DFT results

amorphous InGaZnO4 of low density (5.24 g/cm³), O atom (neighbours Ga at 1.91 Å (which has 3 O), Zn at 1.93 Å (4 O), Zn at 2.02 Å (3 O), Zn at 2.09 Å (4 O); 2.68 Å from the defect) at an O vacancy holding one H (charge -1; as H on metal; the missing O was bonded to 1 In, 1 Ga and 1 Zn; nearest metals In at 1.5 Å, Ga at 1.7 Å, Zn at 1.9 Å, Zn at 3.4 Å and Zn at 3.4 Å) / HSE06 on r2SCAN geometries (remark: such values missed their lab check; a learned potential made the glass; metals trap two of the electrons, and in HSE06 such forms are almost never as stable as charge +1) / quadrupole coupling C_Q of ¹⁷O -3.14 MHz / field-gradient asymmetry η 0.32